Q: What does transition-state theory on r2SCAN+rVV10 give for the reaction Mo(CO)6 → Mo(CO)5* + CO at a full inhibitor layer of trimethoxy(phenyl)silane (bound by SiPh(OMe)3 + H* → SiC8H11O2* + CH4O; 2.1 per nm²), less one molecule per cell, on amorphous SiO₂ surface bearing 4.1 OH groups per nm² (lateral cell area 1.45 nm², under 10 Pa of gas) (remark: not checked against measurements; one patch of a glass that a learned potential made; the reference layer relaxed to a lower form; the slab has a lower form; with estimated vibrations)?
A: The Arrhenius activation energy of the reaction from the adsorbed state (250 °C) is 1.24 eV, the log10 of the prefactor of the reaction from the adsorbed state in s⁻¹ (250 °C) is 12.2, the log10 of the rate constant of the reaction from the adsorbed state in s⁻¹ (250 °C) is 0.3, the log10 of the reverse rate constant in s⁻¹ (250 °C) is 8.1 and the log10 of the reaction probability per collision (250 °C) is -10.2.

Task: estimate the transition-state theory on rev-vdW-DF2//r2SCAN+rVV10 result for the reaction Mo(CO)5* + H2 → Mo(CO)5(H2) (which leaves the surface) on amorphous Si3N4 with 4.3 NH2 and 4.3 NH per nm², carrying the product of Mo(CO)6 → Mo(CO)5* + CO (1.16 nm² cell, gas at 10 Pa) (remark: not checked against measurements; its edge-sharing tetrahedra may be unusually reactive; one patch of a glass that a learned potential made; the slab has a lower form).
Answer: Arrhenius activation energy of the reaction from the adsorbed state (250 °C) 1.01 eV, log10 of the rate constant of the reaction from the adsorbed state in s⁻¹ (250 °C) 2.0, log10 of the reverse rate constant in s⁻¹ (250 °C) 9.3 and log10 of the reaction probability per collision (250 °C) -10.8